Simulation summary

Al3GaN3P [Amm2]; vdW-DF2 (remark: without LO-TO splitting); highest zone-center phonon frequency: 564 cm⁻¹
Cs2HgSe4Si [I-42m]; r²SCAN; volume: 32.8 Å³ per atom
HNTi [F-43m]; PBEsol (remark: doubtful: the cell's symmetry or starting geometry may have kept it from a lower structure; without LO-TO splitting); highest zone-center phonon frequency: 1100 cm⁻¹
BeCd3Se4 [I-42m]; N12; elastic Debye temperature: 232.8 K